According to HSE06-D3(BJ)//r2SCAN+rVV10, the reaction O-H* + Ru(EtCp)2 → O-Ru(EtCp)* + EtCpH (Ru(EtCp)2 = bis(ethylcyclopentadienyl)ruthenium) at a full inhibitor layer of (tert-butyl)(dimethylamino)dimethylsilane (bound by SiMe2(tBu)(NMe2) + H* → SiC6H15* + C2H7N; 2.1 per nm²), less one molecule per cell, on a-SiO2 with a surface OH coverage of 4.1 per nm² (A = 1.45 nm² per cell) (remark: not checked against measurements; one patch of a glass that a learned potential made; the slab has a lower form) has a reaction energy before product desorption, relative to the separated reactants of 1.35 eV and a reaction energy from the separated reactants to the separated products of 2.20 eV.
At the transition-state theory on optB88-vdW//r2SCAN+rVV10 level, WCl5 adsorbed on TiN(111) with a full monolayer of O at the next-layer N lattice sites and 1/3 ML H bonded to O (0.93 nm² periodic slab, gas held at 10 Pa) (remark: not checked against measurements; crowded by its periodic images; includes a surface proton's move; the adsorbed molecule is an ion) shows a log10 of the equilibrium fractional coverage of the molecular (non-dissociated) precursor state at 250 °C, ignoring its reactions of -0.8.
According to transition-state theory on optB88-vdW//r2SCAN+rVV10, bis(ethylcyclopentadienyl)ruthenium adsorbed on a full inhibitor layer of aniline (bound by aniline → C6H6N* + ½ H2; 2.7 per nm²) on clean W(110) (A = 1.48 nm² per cell) (remark: not checked against measurements; with estimated vibrations) has an Arrhenius activation energy for molecular desorption (250 °C) of 1.07 eV, a log10 of the molecular desorption rate constant in s⁻¹ at 150 °C of 5.5, a log10 of the molecular desorption rate constant in s⁻¹ at 250 °C of 8.0 and a log10 of the molecular desorption rate constant in s⁻¹ at 350 °C of 9.6.
According to transition-state theory on r2SCAN+rVV10, the reaction C2F3O2* + H2O → CF3COOH + OH* at a full inhibitor layer of CF3COOH (bound by CF3COOH → C2O2F3* + ½ H2; 6.1 per nm²) on bare Cu(111) (1.48 nm² cell, gas at 10 Pa) (remark: this method missed its lab check on layers' densities and losses; includes a rearrangement of the surface) has a log10 of the net rate per site in s⁻¹ at 150 °C, for this reaction in the absence of competing ones of -1.5, a log10 of the net rate per site in s⁻¹ at 250 °C, for this reaction in the absence of competing ones of 0.1, a log10 of the net rate per site in s⁻¹ at 350 °C, for this reaction in the absence of competing ones of 1.0 and a log10 of the net rate per site in s⁻¹ at 450 °C, for this reaction in the absence of competing ones of 1.4.
At the ωB97M-V//r2SCAN+rVV10 level, the reaction [C4H9S]* + GaMe3 → Me* + [C4H9S]GaMe2 (GaMe3 = trimethylgallium) at a full inhibitor layer of butanethiol (bound by BuSH + OH* → C4H9S* + H2O; 3.3 per nm²) on amorphous HfO2 with 6.7 OH per nm² (1.19 nm² cell) (remark: not checked against measurements; from a constrained structure, not a true saddle; one patch of a glass that a learned potential made; the products lie above the transition state) shows an E_TS relative to the separated reactants of 0.12 eV.
At the transition-state theory on rev-vdW-DF2//r2SCAN+rVV10 level, the reaction Ru(EtCp)2 → C14H17Ru* + H* (by C-H scission, with the H going to the surface's O; Ru(EtCp)2 = bis(ethylcyclopentadienyl)ruthenium) at a full inhibitor layer of (dimethylamino)trimethylsilane (bound by SiMe3(NMe2) → SiC3H9* + C2H6N*; 1.1 per nm²) on Ru(0001), with a quarter layer of O in hcp hollows (2×2) (1.76 nm² cell, gas at 10 Pa) (remark: not checked against measurements; from a constrained structure, not a true saddle; the inhibitors move aside, over an unknown barrier; the product can fall back, so it assumes a further step that takes 1 s; with estimated vibrations) shows a log10 of the net rate per site in s⁻¹ at 150 °C, for this reaction in the absence of competing ones of -25.0, a log10 of the net rate per site in s⁻¹ at 250 °C, for this reaction in the absence of competing ones of -23.0 and a log10 of the net rate per site in s⁻¹ at 350 °C, for this reaction in the absence of competing ones of -21.5.
According to rev-vdW-DF2//r2SCAN+rVV10, tetrakis(ethylmethylamido)hafnium adsorbed on amorphous Si3N4 with 4.3 F and 4.3 NH per nm² (1.16 nm² cell) (remark: not checked against measurements; crowded by its periodic images; one patch of a glass that a learned potential made; the slab has a lower form) has a ΔE_ads for the molecularly adsorbed state (negative = stable) of -1.11 eV.
According to rev-vdW-DF2//r2SCAN+rVV10, the reaction MoF6 → MoF4* + F* + F* at a full inhibitor layer of (dimethylamino)trimethylsilane (bound by SiMe3(NMe2) → SiC5H14N* + ½ H2; 2.0 per nm²), less one molecule per cell, on clean Mo(110) (A = 1.54 nm² per cell) (remark: not checked against measurements; other bonds change too) has a reaction energy before product desorption, relative to the separated reactants of -5.21 eV.
According to transition-state theory on r2SCAN+rVV10, the reaction MoCl5 → MoCl3* + Cl* + Cl* (in which further bonds part too) on hydroxylated wurtzite ZnO(0001), with 5.6 bridging OH per nm² (1.08 nm² cell, gas at 10 Pa) (remark: this method missed its lab check on sticking probabilities; a lower path may exist; includes a rearrangement of the surface; other bonds change too; the polar slab has an unscreened field) has a log10 of the net rate per site in s⁻¹ at 150 °C, for this reaction in the absence of competing ones of 4.2, a log10 of the net rate per site in s⁻¹ at 250 °C, for this reaction in the absence of competing ones of 4.1, a log10 of the net rate per site in s⁻¹ at 350 °C, for this reaction in the absence of competing ones of 4.1 and a log10 of the net rate per site in s⁻¹ at 450 °C, for this reaction in the absence of competing ones of 4.1.
At the r2SCAN+rVV10 level, the reaction [C6H5N]H* + Zr(NMe2)4 → [C6H5N]Zr(NMe2)3* + HNMe2 (Zr(NMe2)4 = tetrakis(dimethylamido)zirconium) at a full inhibitor layer of aniline (bound by aniline + OH* → C6H6N* + H2O; 2.3 per nm²), less one molecule per cell, on hydroxylated monoclinic ZrO2(-111) with 4.5 bridging OH nm⁻² (A = 1.33 nm² per cell) shows a q_Bader of the reacting H atom at the transition state of 0.45 e and a q_Bader of the reacting Zr atom at the transition state of 2.49 e.
According to optB88-vdW//r2SCAN+rVV10, bis(acetylacetonato)dicarbonylruthenium adsorbed on clean Pt(111) (A = 1.67 nm² per cell) (remark: not checked against measurements; its electronic state is in doubt; the adsorbed molecule has a nearly broken bond) has a ΔE_ads for the molecularly adsorbed state (negative = stable) of -2.33 eV.
According to r2SCAN+rVV10, MoCl5 adsorbed on a full inhibitor layer of trimethoxy(propyl)silane (bound by Si(nPr)(OMe)3 + H* → SiC5H13O2* + CH4O; 1.6 per nm²), less one molecule per cell, on a-Ta2O5 with a surface OH coverage of 4.7 per nm² (A = 1.27 nm² per cell) (remark: not checked against measurements; one patch of a glass that a learned potential made; the slab has a lower form) has a ΔE_ads for the molecularly adsorbed state (negative = stable) of -1.40 eV.
At the transition-state theory on r2SCAN+rVV10 level, the reaction Hf(NMe2)4 → C8H23HfN4* + H* (by C-H scission; Hf(NMe2)4 = tetrakis(dimethylamido)hafnium) at a full inhibitor layer of butylphosphonic acid (bound by BuPO3H2 → PC4H10O3* + H*; 3.8 per nm²), less one molecule per cell, on bare C54-TiSi2(001) (1.57 nm² cell, gas at 10 Pa) (remark: not checked against measurements; assumes that the H is carried off; the slab has a lower form; with estimated vibrations) shows a log10 of the net rate per site in s⁻¹ at 150 °C, for this reaction in the absence of competing ones of -8.0, a log10 of the net rate per site in s⁻¹ at 250 °C, for this reaction in the absence of competing ones of -7.9 and a log10 of the net rate per site in s⁻¹ at 350 °C, for this reaction in the absence of competing ones of -7.7.
At the r2SCAN+rVV10 level, the reaction HfCp(NMe2)3 → C11H22HfN3* + H* (by C-H scission, on the surface's metal atoms; HfCp(NMe2)3 = (cyclopentadienyl)tris(dimethylamido)hafnium) on distorted cubic TaN(100), bare (A = 1.54 nm² per cell) (remark: not checked against measurements; a structure isn't fully relaxed; the ideal slab's distortion is peculiar to this cell) shows a reaction energy before product desorption, relative to the separated reactants of -4.40 eV.
According to r2SCAN+rVV10, dicarbonyl(cyclopentadienyl)cobalt adsorbed on a full inhibitor layer of (dimethylamino)trimethylsilane (bound by SiMe3(NMe2) → SiC5H14N* + ½ H2; 2.0 per nm²) on clean Co(0001) (A = 1.47 nm² per cell) (remark: not checked against measurements) has a ΔE_ads for the molecularly adsorbed state (negative = stable) of -1.76 eV.
At the HSE06-D3(BJ)//r2SCAN+rVV10 level, Mo(CO)6 adsorbed on a full inhibitor layer of octylphosphonic acid (bound by OctPO3H2 → OctPO3H2*; 4.5 per nm²), less one molecule per cell, on a-Al2O3 with a surface OH coverage of 7.2 per nm² (A = 1.11 nm² per cell) (remark: not checked against measurements; one patch of a glass that a learned potential made; the reference layer relaxed to a lower form; the slab has a lower form) shows a ΔE_ads for the molecularly adsorbed state (negative = stable) of -0.62 eV.
At the transition-state theory on rev-vdW-DF2//r2SCAN+rVV10 level, the reaction MoO2Cl2 → MoO2Cl* + Cl* at a full inhibitor layer of butanethiol (bound by BuSH → C4H9S* + ½ H2; 5.7 per nm²), less one molecule per cell, on bare Ir(111) (1.59 nm² cell, gas at 10 Pa) (remark: not checked against measurements; from a constrained structure, not a true saddle; the adsorbed precursor is ionized, so this holds only at about one per cell; the product can fall back, so it assumes a further step that takes 1 s; the top may be a constrained point on the way into the layer; with estimated vibrations) shows a log10 of the net rate per site in s⁻¹ at 250 °C, for this reaction in the absence of competing ones of 0.0, a log10 of the net rate per site in s⁻¹ at 400 °C, for this reaction in the absence of competing ones of -2.9 and a log10 of the net rate per site in s⁻¹ at 550 °C, for this reaction in the absence of competing ones of -4.8.